Computed values

At the DFT-PBEsol level, cubic Ir3 V1 [#221] (r2SCAN lattice parameters and atomic positions) shows a resistivity–mean free path product, constant-λ approximation of 10.4 ×10⁻¹⁶ Ω m².
According to r2SCAN ΔSCF on r2SCAN+rVV10 geometries, an F atom (bonded to C of the surface) of reacted ClF3 (split into ClF (with no bond to the surface), CH3F (with CH3 from the slab, with no bond to the surface) and F (on Si)) on amorphous SiO2 with 4.1 Si-CH3 per nm² (coverage 0.69 per nm²) (remark: its lab check passed, but had no case like this; one small patch, and a learned potential made the glass; other products may be lower) has a binding energy Eb of the fluorine 1s level with respect to the vacuum level of the surface without adsorbates (calibrated to one measured line) of 691.19 eV.
At the DFT-r2SCAN level, an O atom (bonded to 1 In, 1 Ga and 2 Zn; 2.88 Å from the defect) at an O vacancy holding two H (charge 0; as two H on metals; the missing O was bonded to 1 Ga and 2 Zn; nearest metals Zn at 1.5 Å, Zn at 2.7 Å, Zn at 2.8 Å, Zn at 3.5 Å and Ga at 3.5 Å) in amorphous InGaZnO4 (remark: such values missed their lab check; a learned potential made the glass; the structure isn't a minimum in HSE06; includes a lasting rearrangement of the glass; the sign means little, as η is near 1) shows an electric quadrupole coupling constant C_Q of the O-17 nucleus of 3.87 MHz and an EFG tensor asymmetry of 0.90.
At the PBEsol (partly with r2SCAN force constants) + T-matrix and Boltzmann transport level, a scandium dopant on a gallium site in As1 Ga1 (1 × 10²⁰ neutral defects per cubic centimeter) (remark: the same calculation in r2SCAN missed its lab check; from a small supercell, whose images affect the defect strongly) shows a phonon thermal conductivity at 300 K with the defect's mass mismatch but unchanged force constants of 34.4 W m-1 K-1 and a κ_lat at 300 K with the defect modeled as a pure force-constant perturbation of 20.5 W m-1 K-1.
According to r2SCAN+rVV10, a single Cu adatom on a pseudomorphic Ru monolayer on Cu(111) (remark: not checked against measurements; the adatom is metastable, as it's lower once it enters or rearranges the surface; the adatom is partly embedded, or the surface buckles under it; the slab's magnetism may be an artefact; the added element's arrangement is assumed) has a lowest hopping diffusion barrier of 0.707 eV.
According to PBE0-D3(BJ)/SMD//B3LYP-D4, the Ga(OH)2(H2O)-AsH2 + H2O2 reaction in water (Ga–As bond oxidation, cluster model of GaAs) (1 further explicit water, etchant at 1 mol/L, multistep oxidation) (remark: this method missed its lab check; no saddle was found, so a constrained structure stands in for it; includes the metal's uptake of water; the metal may hold too few waters) has a ΔG of TS2 vs. separated reactants (Ga–As cleavage, 25 °C) of -214.4 kJ/mol.
At the DFT-r2SCAN level, the polar o-phase of Hf0.5Zr0.5O2 (Pca2_1) with Ge substituting 3.12% of the cations and 3.12% of the O sites left vacant without charge compensation (stress-free, Zr16Hf15GeO62 SQS supercell, one configuration) (remark: not checked against measurements) shows an a lattice parameter of 5.275 angstrom, a b lattice parameter of 5.046 angstrom and a lattice constant c of 5.090 angstrom.
According to RPBE//rev-vdW-DF2, Ru(C2H5)(CO)2(ads) → Ru(CO)2(ads) + C2H5(ads) on Ru(10-11) (remark: the barrier may be far too high, as the path may not begin at the reactant's lowest pose) has an intrinsic activation energy of the surface step, from the adsorbed reactant of 0.55 eV.
At the r2SCAN + Landauer transport level, the Σ5 (210)[001] symmetric tilt grain boundary in rock-salt HfN (remark: this method missed its lab check on pure metals' clean boundaries; may not be converged) shows an area-specific resistance of 1.05 fΩ m², a mean reflection coefficient for electrons of 54.0 % and a G/A (Landauer) of 0.5169 ×10¹⁵ S/m².
At the DFT-PBEsol level, the band of the rock of SiH2 bonded to Cl and Si (mixed with the motion of the slab's own bonds; Si-Cl stretch of Cl bonded to Si; one mode per cell) at the reacting site after the step SiH2Cl2(g) → SiH2Cl* + Cl* (at two bonded surface atoms (bare Si and bare Si)) on (110)-oriented silicon with hydrogen surface termination outside the reaction site (A_cell = 1.3 nm²) (remark: the product may have lower forms) shows a harmonic vibrational wavenumber ν̃ of 472 cm^-1.
At the optB86b-vdW on r2SCAN geometries level, Mo migration by the vacancy mechanism in RuAl [Pm-3m] (on Al's site, paired with a vacancy of Al) (remark: not checked against measurements; the vacancy wasn't relaxed in its final electronic state) shows an impurity–vacancy binding energy (positive if attractive) of -0.02 eV.
According to HSE06 (relaxed in HSE06), one Cl atom replacing one O atom in amorphous In-Ga-Zn oxide (In:Ga:Zn atomic ratio 1:3:2) (mean over sites, EF = E_CBM, vs. ½Cl2 and ½O2) (remark: a learned potential made the glass; not checked against measurements) has an E_f (q = +1) of 2.59 eV.
At the DD-PBE0 on r2SCAN geometries level, an extra K atom in phosphosilicate glass with one P to eight Si (Fermi level at mid-gap) (remark: not checked against measurements; the glass is a bond-switching model) shows a ground-state charge state of 1 e.
According to DFT-r2SCAN, La on Al's site in a stack of amorphous Al2O3 between W(110) electrodes with 6.2 more O per nm² (2.9 Å from the electrode's outer plane at interface 1, at a site bonded to 4 O, 8.8×10¹³ per cm²) (remark: one site in one model; includes a wider rearrangement of the stack; only its sign was checked against measurements) has a Δφbn (positive if EWF rises) of 0.27 eV.
According to ωB97M-V//ωB97X-D3(BJ), the gas-phase dissociation Mn(CO) → Mn + CO (remark: not checked against measurements) has a bond dissociation energy D_0 of 0.00 eV.
At the rev-vdW-DF2//r2SCAN+rVV10 level, the reaction NH2* + H* → NH3(g) (recombinative desorption) at two neighbouring top atoms (Ga-NH2 and Ga-H) on GaN (0001) (otherwise H-covered, in-plane strain: +1.5%) (0.75 ML H coverage, 1.08 nm² surface cell) (remark: r2SCAN+rVV10 missed its lab check on barriers) shows an activation energy of 1.15 eV, a backward barrier from the adsorbed products of 0.53 eV and an overall energy barrier including desorption (largest rise from any state to a later one) of 2.34 eV.
At the ωB97M-V/SMD//B3LYP-D4 with no outer waters level, aqueous [Ce(C5H7O2)(OH)(H2O)5]⁺ (dodecahedral, doublet, ligand bound by 2 carbonyl O; ligand, in any protonation state: acetylacetonate) shows a highest occupied MO energy of -8.289 eV, a LUMO level (possibly a diffuse orbital) of 0.339 eV, a solvation free energy (continuum model) of -329.0 kJ/mol and an electric dipole moment with respect to the center of mass of 6.35 D.
According to HSE06 on r2SCAN geometries, an In atom (bonded to 5 O; 3.50 Å from the defect) at an O vacancy holding one H (charge +1; as H on metal; the missing O was bonded to 1 In and 3 Ga; nearest metals Ga at 1.8 Å, In at 2.0 Å, Ga at 2.5 Å, Ga at 2.7 Å and Ga at 3.0 Å) in amorphous indium-gallium oxide (1:1 In:Ga) (remark: such values missed their lab check, which had only other elements; a learned potential made the glass) has a QCC C_Q for In-115 of -349 MHz.
At the scalar-relativistic LDA level, an isolated neutral Cs–Cs atom pair (most stable electronic state found, E = 0 for the dissociated atoms) (remark: not checked against measurements) shows an energy relative to the separated atoms at R = 3.75 Å of -0.392 eV and an energy relative to the separated atoms at R = 4 Å of -0.504 eV.
According to r2SCAN+rVV10//rev-vdW-DF2, HCOOH* dissociation to CHOH* + O* on CH2CHCH2/Rh(111) with 3.0 CH2CHCH2 species/nm² (lateral cell area: 1.01 nm²) (remark: the same calculation in rev-vdW-DF2 missed its lab check on clean surfaces' barriers; the slab's lower magnetic state isn't used) has an intrinsic activation energy of the surface step, from the adsorbed reactant of 0.83 eV, a reverse Ea relative to isolated adsorbed products of 0.82 eV, a transition-state energy relative to the gas-phase reactant of 0.10 eV and a ΔEa,app (covered − clean), with gas-phase reference states of -0.01 eV.
At the DFT-HSE06 level, a Si dangling bond (backed by two O and one Ge) near the interface of SiO2 on Ge(001) (1.1 Å into the amorphous SiO2 from interface 2, total charge 0, reaction: Si• + H2O → Si-OH + H) (remark: one path at one site in one model; the bonds that change differ from those named; the released atom ends up bonded, not free; an end point may not be fully relaxed; more than one step, with one saddle converged; the path dips below its end; not checked against measurements) shows an Ea,rev of 0.91 eV.
According to ωB97M-V//ωB97X-D3(BJ), the gas-phase dissociative ionization e⁻ + MoCl(NCMe)2 → MoCl(NCMe) + MeCN⁺ + 2 e⁻ (NCMe: acetonitrile) (remark: not checked against measurements; a ground state's spin is unsure) has a thermodynamic threshold energy at 0 K of 12.21 eV.
According to r2SCAN+rVV10, P21/c-HfO2 (+3% biaxial strain relative to the polar phase's (111) plane, lowest-energy orientation for this phase) has a density ρ of 10.407 g/cc and an effective polar vibrational mode frequency of 335 cm^-1.
According to r2SCAN+rVV10//rev-vdW-DF2, cubic Al1 Ni1(210) surface [#221] (outer planes as cut: Ni/Al/Ni/Al at depths of 0.0/0.6/1.3/1.9 Å) (remark: not checked against measurements) has an E_surf (at mid-range chemical potentials) of 2.72 J m-2.